The etch step (*O)3Si(CH3) + CF3(g) → (*O)3Si(CH2•) + CHF3(g) (CF3• taking H) on α-cristobalite SiO2(101) surface with 4.9 single silanols/nm² (1.63 nm² cell) was studied in HSE06-D3(BJ)//r2SCAN+rVV10, where its calculated Eg of the thin slab before reaction, surface states included equals 7.57 eV, its slab HOMO energy vs. vacuum before the reaction step equals -8.83 eV, its vacuum-aligned LUMO level of the starting slab equals -1.27 eV, its calculated E_gap (thin slab, incl. surface states, TS) equals 3.06 eV, its calculated thin-slab E_gap incl. surface states after reaction and desorption of any volatile product equals 4.04 eV and its highest occupied orbital energy ε_HOMO of the slab relative to E_vac (post-step, any volatile product removed) equals -6.93 eV.
The etch step *Al + *OH + HF(g) → *Al-F + H2O(g) (HF turning OH into H2O) on hydroxylated α-Al2O3(1-102), with 4.1 terminal OH and 4.1 bridging OH per nm² (1.22 nm² cell) was studied in HSE06-D3(BJ)//r2SCAN+rVV10, where its calculated Eg of the thin slab before reaction, surface states included equals 6.15 eV, its slab HOMO energy vs. vacuum before the reaction step equals -7.38 eV, its vacuum-aligned LUMO level of the starting slab equals -1.23 eV, its calculated thin-slab E_gap incl. surface states after reaction and desorption of any volatile product equals 6.04 eV, its highest occupied orbital energy ε_HOMO of the slab relative to E_vac (post-step, any volatile product removed) equals -7.63 eV and its lowest unoccupied energy level of the slab relative to vacuum after the reaction step and removal of any gaseous product equals -1.59 eV.